First-principles data

GGA-PBEsol predicts that a neutral Si vacancy (4-fold site) in Y3Pd2Si3 in P21/m (32-atom cell, from the pure elements) has an energy of formation of 2.5 eV.
SevenNet-l3i5 (machine-learned potential) predicts that a neutral Mo vacancy (next to 6 S) in a sheet of Mo3S5Te (27-atom cell, from the pure elements) has an energy of formation of 5.0 eV.
r2SCAN+SOC gives a neutral Y-on-Ga antisite defect (8-fold site) in ordered YPt2In0.5Ga1.5 in P-4m2 (30-atom cell, from the pure elements) (remark: doubtful: it includes the strain energy of another functional's geometry) an energy of formation of 0.1 eV.
r2SCAN+D4 gives a neutral Al-on-As antisite defect (next to 3 Al and 1 Ga) in ordered Ga0.6Al0.4P0.4As0.6 in Cm (30-atom cell, from the pure elements) an energy of formation of 4.0 eV.